Computed values

1. SnGe₃O₈ (Cmmm, orthorhombic), neutral oxygen vacancy (VO) (site 2 of 3), 24-atom cell, from the pure elements: LDA defect formation energy 4.6 eV
2. SiGeN₂O (P2₁, monoclinic): PBEsol computed energy gap 3.6 eV
3. cubic perovskite CsCdF3 (Pm-3m), neutral F vacancy, 35-atom cell: PBE mean outward NN displacement Δr around the defect 0.035 angstrom, maximum atomic displacement in the host lattice 0.124 angstrom
4. AlGaInSb₃ (Imm2, orthorhombic), (100) face, 8.9 Å film: PBEsol E_vac − E_VBM 4.6 eV